DFT results

| Crystal | Symmetry | System | Method | Mean surface excess energy per unit area [J/m^2] | Height of occupied surface states above the valence-band maximum (VBM) [eV] | Onset of empty surface states below the bulk CB edge [eV] | Mean direction-averaged surface stress (tensile positive) [N/m] |
|---|---|---|---|---|---|---|---|
| Ge<sub>2</sub>La<sub>6</sub>NiS<sub>14</sub>(10-10) surface | P3 | S termination above S and La | r2SCAN | 0.63 | 0.25 | 0.38 | 1.2 |
| GdLa<sub>15</sub>O<sub>24</sub>(001) surface | C2 | La<sub>3</sub>GdO<sub>6</sub> termination above LaO<sub>2</sub> and, on the other side, LaO<sub>2</sub> termination above O | r2SCAN | 0.94 | 0.30 | 0.40 | 0.1 |